Crystal  Symmetry  Case  Theory  Remark  E$_{surf}$ [J m-2]  measured
TmRhGe  Pnma  (101) surface  r2SCAN  -  1.32  -
Rb2MoS4  Pnma  (210) surface  r2SCAN+rVV10  -  0.26  -
MoTc2B  Cmcm  (001) surface  r2SCAN  -  3.40  -
(SF6)(F2)  C2/m  (22-1) surface  r2SCAN+rVV10  -  0.09  -
SrCa$_3$Lu$_8$O$_{16}$  P$\bar{4}$m2  (211) surface  r2SCAN  may be polar  1.45  -
SiC  Pnnm  (010) surface  r2SCAN  -  3.21  SiC (phase not stated): mean surface energy 2.8 J/m² (ceramic)
TlMg$_{24}$Cd$_7$PS$_{31}$  R3m  (01$\bar{1}$1) surface  r2SCAN  may be polar  0.81  -
Na$_{11}$AgBiNb$_3$O$_{16}$  Cm  (001) surface  r2SCAN  may be polar  0.85  -
LiSr$_2$AsSe  P6$_3$/mmc  (10$\bar{1}$1) surface  r2SCAN+rVV10  may be polar  0.93  -
RaCO3  Pmmn  (100) surface  r2SCAN+rVV10  -  0.49  -
Hf$_2$ZrTi$_2$Os$_5$Ir$_5$Al$_5$  C2  (201) surface  r2SCAN  -  2.71  -
Pt$_3$B  P6$_3$22  (11$\bar{2}$0) surface  r2SCAN  -  1.44  -
CsRb$_3$Cd$_4$Cl$_{12}$  Pm  (11$\bar{1}$) surface  r2SCAN+rVV10  -  0.38  -
MoZn4In7Sn4Sb15Br  P1  (100) surface  r2SCAN  -  0.44  -
La2AcNi6B6C3  I4/mmm  (118) surface, no spin  r2SCAN  -  1.39  -
Y$_4$Pd$_3$  I$\bar{4}$3d  (332) surface  r2SCAN  -  1.15  -
Ag$_3$Cu$_4$O$_8$  P$\bar{1}$  (201) surface  r2SCAN  -  0.48  -
Ca$_2$GaTaO$_6$  P2$_1$/c  (001) surface  r2SCAN  -  1.39  -
NbNi8  I4/mmm  (110) surface  PBEsol  -  2.54  -
Hf2WSi2  P4/mbm  (301) surface  r2SCAN  -  2.52  -
TlCoRhO$_4$  P2$_1$/m  (001) surface  r2SCAN  -  0.12  -
KWO$_3$  Pn$\bar{3}$  (111) surface  r2SCAN+rVV10  -  0.85  -
Zn2ScTe4  P-3m1  (0001) surface  r2SCAN+rVV10  -  0.18  -
Ba$_2$In$_2$Se$_5$  Pna2$_1$  (010) surface  r2SCAN+rVV10  -  0.50  -